Compound & Space group & Case & Functional & Remark & Initial-state chemical shift of the titanium 2p binding energy for one atom 2.5 Å from the centre of the defect, referenced to the perfect lattice [eV] & Initial-state chemical shift of the titanium 2p binding energy for one atom 3.0 Å from the centre of the defect, referenced to the perfect lattice [eV] & Initial-state chemical shift of the titanium 2p binding energy for one atom 3.3 Å from the centre of the defect, referenced to the perfect lattice [eV] & Initial-state chemical shift of the titanium 2p binding energy for one atom 3.6 Å from the centre of the defect, referenced to the perfect lattice [eV] & Initial-state chemical shift of the titanium 2p binding energy for one atom 4.4 Å from the centre of the defect, referenced to the perfect lattice [eV] \\
\hline
rutile TiO2 & P42/mnm & vacancy of O next to a vacancy of Ti, charge -2 & r2SCAN meta-GGA & such values missed their lab check, which had only other elements & -0.47 & -0.46 & -0.33 & -0.58 & -0.38 \\